Calculated properties

| Crystal | System | Method | Remark | Electron injection barrier from the gate Fermi level into the oxide conduction band [eV] |
|---|---|---|---|---|
| O-enriched TaN(001)/a-HfO₂/TaN(001) stack (+4.8 O/nm²) | interface (2) | LAK | one small model of the interface; the same calculation in HSE06 failed its lab check | 1.13 |